DFT results

[PBE] EuGd2O3 (Imm2): D(E) averaged from about 0.4 eV below to about 0.4 eV above E_F = 0.664 states/eV per atom, maximum local spin moment = 6.587 μB
[PBEsol] GeNbO8Zr2 (P-4m2) (remark: doubtful): D(E) averaged from about 0.4 eV below to about 0.4 eV above E_F = 0.207 states/eV per atom
[PBE] gamma-Co2O4Si, ε_biax = +0.5% in the (001) plane: D(E) averaged from about 0.4 eV below to about 0.4 eV above E_F = 0.599 states/eV per atom, spin polarization around the Fermi energy = -98.04 %, maximum local spin moment = 2.594 μB, strain energy per atom = 0.408 meV/atom, mean in-plane stress σ_∥ (positive = tensile) = 1.523 GPa; vs observed: unstrained Co2O4Si (olivine, Pnma): ordered moment = 3.3 μB (for Co, neutron diffraction)
[PBE] Mo3ReS8 (Pmm2), -4.5% biaxial strain in the (010) plane (remark: doubtful: the average over energy may be far from the value at the Fermi level itself, and can even change the other way): D(E) averaged from about 0.4 eV below to about 0.4 eV above E_F = 0.212 states/eV per atom
[r²SCAN+rVV10] WS3 (P6/mmm): D(E) averaged from about 0.4 eV below to about 0.4 eV above E_F = 0.484 states/eV per atom
[rev-vdW-DF2] ordered Ta0.5Nb0.5O2 (Pmmm), +1% uniaxial deformation along [010]: D(E) averaged from about 0.4 eV below to about 0.4 eV above E_F = 0.405 states/eV per atom
[PBE] Nb2S6SeSn2Te (P3m1): D(E) averaged from about 0.4 eV below to about 0.4 eV above E_F = 0.384 states/eV per atom
[PBEsol] Co7Ge3Si3Ti4 (R3m), under 4 GPa: D(E) averaged from about 0.4 eV below to about 0.4 eV above E_F = 0.736 states/eV per atom
[PBE+D3(BJ)] AgAs2CuS2 (Pmn21), ε_biax = -1% in the (010) plane: D(E) averaged from about 0.4 eV below to about 0.4 eV above E_F = 0.086 states/eV per atom
[PW91] Cr2MoO9 (Cmmm): D(E) averaged from about 0.4 eV below to about 0.4 eV above E_F = 0.361 states/eV per atom
[PBE] Ti7Cu3Al4 (P4mm), -1% biaxial strain in the (001) plane: D(E) averaged from about 0.4 eV below to about 0.4 eV above E_F = 0.968 states/eV per atom, spin polarization around the Fermi energy = 0.74 %, strain energy per atom = 1.401 meV/atom, mean in-plane stress σ_∥ (positive = tensile) = -1.380 GPa
[r2SCAN] Ti3AlC2 (P63/mmc): D(E) averaged from about 0.4 eV below to about 0.4 eV above E_F = 0.300 states/eV per atom